First-principles data

a-Al2O3 (7.2 OH/nm²), reaction [C5H7O2]* + AlMe2(OiPr) → Me* + [C5H7O2]AlMe(OiPr)* (AlMe2(OiPr) = isopropoxodimethylaluminium) at a full inhibitor layer of acetylacetone (enol) (bound by Hacac + OH* → C5H7O2* + H2O; 3.6 per nm²), 1.11 nm² of surface per supercell / HSE06-D3(BJ)//r2SCAN+rVV10 (remark: not checked against measurements; a higher saddle may lie on the way; an unconfirmed saddle; one patch of a glass that a learned potential made; the slab has a lower form) / energy of the transition state with respect to the separated reactants 0.79 eV / activation energy from the adsorbed state 2.37 eV
bare Si(100), with buckled dimers (p(2×2)), C atom (in C4F6, which has no bond to the surface; bonded to F and 2 C; one of 2 alike) of reacted octafluorocyclobutane (split into C4F6 (with no bond to the surface) and 2 × F (on Si)), coverage 0.85 per nm² / r2SCAN+rVV10 (remark: other products may be lower) / d(C–F) 1.30 angstrom / shortest C–C bond 1.34 angstrom / largest bond length d(C–C) 1.50 angstrom / Δz above the uppermost heavy atom of the adsorbate-free surface 3.7 angstrom
a-HfO2 (6.7 OH/nm²), reaction O-H* + SiMe2(nBu)(NMe2) → O-SiMe2(nBu)* + HNMe2 (SiMe2(nBu)(NMe2) = butyl(dimethylamino)dimethylsilane), supercell area 1.19 nm², p_gas = 10 Pa / transition-state theory on HSE06-D3(BJ)//r2SCAN+rVV10 (remark: r2SCAN+rVV10 missed its lab check on sticking probabilities; one patch of a glass that a learned potential made) / log10 kr (reverse reaction, kr in s⁻¹) at 250 °C -8.1 / log10 of the probability of reaction per gas-surface collision at 250 °C -6.5
Si (Fd-3m) with Ge on 0.781% of the Si sites (3.9×10²⁰ cm⁻³), periodic array of neutral dopants, at the undoped r2SCAN lattice, no spin-orbit coupling / LAK on r2SCAN geometries (remark: not checked against measurements) / VBM shift upon doping, with host-core alignment 0.005 eV / VBM spectral weight 100 % / fraction of the valence band edge state on germanium 1.3 % / CBM shift upon doping, with host-core alignment 0.002 eV / spectral weight retained by the conduction band edge 100 % / percentage contribution of germanium to the conduction band minimum (CBM) 0.9 %
a-SiO2 (4.1 OH/nm²), reaction O-H* + Hf(NEtMe)4 → O-Hf(NEtMe)3* + HNEtMe (Hf(NEtMe)4 = tetrakis(ethylmethylamido)hafnium) at a full inhibitor layer of (dimethylamino)trimethylsilane (bound by SiMe3(NMe2) + H* → SiC3H9* + C2H7N; 2.8 per nm²), supercell area 1.45 nm², p_gas = 10 Pa / transition-state theory on r2SCAN+rVV10 (remark: not checked against measurements; an unconfirmed saddle; one patch of a glass that a learned potential made; the separated products may be too high; the slab has a lower form; with estimated vibrations) / lg(r_net / s⁻¹) per site, competing pathways excluded, T = 150 °C -21.9 / lg(r_net / s⁻¹) per site, competing pathways excluded, T = 250 °C -19.3 / lg(r_net / s⁻¹) per site, competing pathways excluded, T = 350 °C -17.4
isolated neutral Al–Y atom pair, lowest state found, impact parameter b = 0, vs. Ecm / scalar-relativistic PBE0 (remark: not checked against measurements) / minimum approach distance at an energy of 1 eV 2.077 angstrom / minimum approach distance at an energy of 3 eV 1.896 angstrom / minimum approach distance at an energy of 10 eV 1.600 angstrom / minimum approach distance at an energy of 30 eV 1.323 angstrom / minimum approach distance at an energy of 100 eV 1.017 angstrom / minimum approach distance at an energy of 300 eV 0.734 angstrom
initially bare cubic TaN(100), after replacing 1.3 N per nm² by O, removal of one surface atom as TaO(g), 0.77 nm² cell / RPBE//r2SCAN+rVV10 (remark: not checked against measurements; a rebuilt layer, which a real surface needn't reach; an upper bound; r2SCAN+rVV10's magnetism here may be an artefact; the starting surface has a lower form) / energy of removal at the most favourable site found, using surface ligands where any are needed 6.05 eV
RuO4(ads) → RuO3(ads) + O(ads) on Ru(0001) at an O precoverage of 5.9 nm⁻², slab area 1.02 × 10⁻¹⁴ cm² per cell / harmonic transition-state theory on optB88-vdW//rev-vdW-DF2 (remark: the same calculation in rev-vdW-DF2 missed its lab check on clean surfaces' barriers; a bond is so stretched that an adsorbate may be little more than its pieces; an adsorbed state may be short-lived; a ligand has nearly left the adsorbed molecule; no saddle was found on the path; may be too fast, as any rise to the separated fragments isn't counted) / lg(k_fwd/s⁻¹) at 200 °C 13.0 / lg(k_fwd/s⁻¹) at 300 °C 13.1 / lg(k_fwd/s⁻¹) at 400 °C 13.1
NiSi2 (space group Fm-3m) / DFT (r2SCAN) / bulk density of states at the Fermi energy 0.272 states/(eV atom)
amorphous indium gallium zinc oxide with an atomic ratio of In:Ga:Zn = 2:2:1, O atom (bonded to 3 In and 1 Ga; 2.90 Å from the defect) at interstitial H (charge -1; as H on metal; nearest metals In at 1.9 Å, In at 2.0 Å, Zn at 2.5 Å, Ga at 2.7 Å and Zn at 3.1 Å) / DFT (r2SCAN) (remark: such values missed their lab check; a learned potential made the glass; usually not the lowest form at this charge; includes a lasting rearrangement of the glass) / ¹⁷O QCC (C_Q) 1.63 MHz / quadrupole asymmetry parameter η 0.74
bimolecular oxidative-addition reaction between Co(CH2CHCH2)(CO)2(g) and SiH4(g) producing CoH(CH2CHCH2)(SiH3)(CO)2(g) / PW6B95-D3(BJ)//ωB97X-D3(BJ) (remark: the same calculation in ωB97M-V missed its lab check on activation energies; part of the path wasn't followed, so the barrier may be higher) / Δ‡H at 298 K referenced to the separated reactants (singlet reaction path) -1.0 kJ/mol
a-InGaZnO4 obtained at a quenching rate of 270 K ps⁻¹, O atom (neighbours Ga at 1.85 Å (which has 4 O), In at 2.11 Å (5 O), In at 2.13 Å (5 O); 2.42 Å from the defect) at an O vacancy (charge +2; the missing O was bonded to 1 In, 1 Ga and 2 Zn; nearest metals Ga at 2.2 Å, In at 2.4 Å, Zn at 2.7 Å, Zn at 2.9 Å and Ga at 3.3 Å) / LAK on r2SCAN geometries (remark: such values missed their lab check; a learned potential made the glass) / ¹⁷O QCC (C_Q) 6.20 MHz / quadrupole asymmetry parameter η 0.38
non-crystalline Ga-Zn oxide of metal composition Ga:Zn = 1:1, O atom (bonded to 1 Ga and 3 Zn at 1.94 to 2.10 Å), quenched sample no. 1, free of defects / r2SCAN with semicore states (remark: such values missed their lab check; a learned potential made the glass) / ¹⁷O QCC (C_Q) -4.92 MHz
star-C4 adsorbed on Si-terminated C54-TiSi2(111), star-C4: three bare carbon atoms around a fourth / rev-vdW-DF2 / shortest C-Si distance (adsorbate C, surface Si) 1.85 angstrom / shortest C-Ti distance (adsorbate C, surface Ti) 2.03 angstrom / longest C-C bond length in the adsorbate 1.46 angstrom
RhCl2 adsorbed on Cl-precovered Rh(211) with 3.7 Cl atoms per nm², slab area 1.07 × 10⁻¹⁴ cm² per cell / RPBE//rev-vdW-DF2 (remark: the same calculation in rev-vdW-DF2 missed its lab check on clean surfaces) / formation energy E_f with respect to solid rhodium and gaseous HCl and H2 -0.74 eV / change in E_ads with respect to the pristine surface (positive = less strongly bound) 0.72 eV
gaseous CdI⁻, singlet, anion of: cadmium monoiodide / ωB97X-D3(BJ) / net atomic charge of cadmium in the Hirshfeld scheme -0.29 e / net atomic charge of iodine in the Hirshfeld scheme -0.71 e